Q: What does r²SCAN give for a neutral missing antimony atom in Sr2Pd4CuSb3 [P-4m2] (2g position, fractional coordinates 0, 0.5, 0.87, Sb-rich chemical potential)?
A: The unrelaxed formation energy E_f is 2.94 eV and the ΔM_net is 0.0 μ_B.

Task: estimate the r²SCAN result for a neutral B vacancy in orthorhombic Mn2B [Fddd] (B-rich).
Answer: unrelaxed formation energy E_f 1.87 eV and ΔM_net 0.0 μ_B